Simulation summary

Compound & Symmetry & Case & expt. & Functional & Result \\
\hline
ordered Mg$_{0.5}$Zn$_{0.5}$O & P3m1, trigonal & - & Mg0.5Zn0.5O (alloy): band gap = 4.5 eV (film, metastable solid solution) & HSE03 & calculated band gap 3.08 eV \\
Ni$_2$Ga$_3$(0001) surface & P$\bar{3}$m1, trigonal & 14.8 Å thin film & - & PBE & mean distance to the nearest neighbour 2.454 Å; distance between the film's outermost nuclei 13.35 Å; shortest distance between two atoms 2.409 Å \\